Computed values

With collision theory for hard spheres 5 Å across, we obtain for the gas-phase reaction CH3CH2OH + Si(O)(OSiH3)3 → CH3CHOH + Si(OH)(OSiH3)3 (second reactant: a molecular model of a non-bridging oxygen, which is an Si-O radical; surface modeled: silica) (remark: not checked against measurements; no saddle was found, and the real rate may be far lower) a log10 of an upper bound on the rate constant in cm³ molecule⁻¹ s⁻¹ (100 °C, high-pressure limit) of -9.4, a log10 of an upper bound on the rate constant in cm³ molecule⁻¹ s⁻¹ (200 °C, high-pressure limit) of -9.4, a log10 of an upper bound on the rate constant in cm³ molecule⁻¹ s⁻¹ (300 °C, high-pressure limit) of -9.3 and a log10 of an upper bound on the rate constant in cm³ molecule⁻¹ s⁻¹ (400 °C, high-pressure limit) of -9.3. Calculations on the gas-phase ligand-exchange reaction AlF3 + BH3 → AlHF2 + BH2F with collision-limit rate theory on PW6B95-D3(BJ)//ωB97X-D3(BJ) (remark: not checked against measurements; no saddle was found, and the real rate may be far lower) yield a log10 of an upper bound on the rate constant in cm³ molecule⁻¹ s⁻¹ (100 °C, high-pressure limit) of -9.8, a log10 of an upper bound on the rate constant in cm³ molecule⁻¹ s⁻¹ (200 °C, high-pressure limit) of -9.5, a log10 of an upper bound on the rate constant in cm³ molecule⁻¹ s⁻¹ (300 °C, high-pressure limit) of -9.4 and a log10 of an upper bound on the rate constant in cm³ molecule⁻¹ s⁻¹ (400 °C, high-pressure limit) of -9.3. Calculations on the gas-phase reaction Si(OCH3)3(CH2CH2CH3) + Si(O)(OSiH3)2 → Si(OCH3)(OSiH3)2(OSi(OCH3)2(CH2CH2CH3)) (second reactant: a molecular model of a silanone, which is an Si=O; surface modeled: silica) with collision theory for hard spheres 5 Å across (remark: not checked against measurements; no saddle was found, and the real rate may be far lower) yield a log10 of an upper bound on the rate constant in cm³ molecule⁻¹ s⁻¹ (100 °C, high-pressure limit) of -9.6, a log10 of an upper bound on the rate constant in cm³ molecule⁻¹ s⁻¹ (200 °C, high-pressure limit) of -9.5, a log10 of an upper bound on the rate constant in cm³ molecule⁻¹ s⁻¹ (300 °C, high-pressure limit) of -9.5 and a log10 of an upper bound on the rate constant in cm³ molecule⁻¹ s⁻¹ (400 °C, high-pressure limit) of -9.5. With collision-limit rate theory on ωB97M-V//ωB97X-D3(BJ), we obtain for the protolytic cleavage of a ligand from Al(CH3)2Cl by (CH3)2NNH2 yielding Al(CH3N(CH3)NH)(CH3)2 and HCl in the gas phase (remark: this method missed its lab check on rates; no saddle was found, and the real rate may be far lower; the pair may be trapped as a complex) a log10 of an upper bound on the rate constant in cm³ molecule⁻¹ s⁻¹ (100 °C, high-pressure limit) of -20.3, a log10 of an upper bound on the rate constant in cm³ molecule⁻¹ s⁻¹ (200 °C, high-pressure limit) of -18.3, a log10 of an upper bound on the rate constant in cm³ molecule⁻¹ s⁻¹ (300 °C, high-pressure limit) of -17.0 and a log10 of an upper bound on the rate constant in cm³ molecule⁻¹ s⁻¹ (400 °C, high-pressure limit) of -16.0.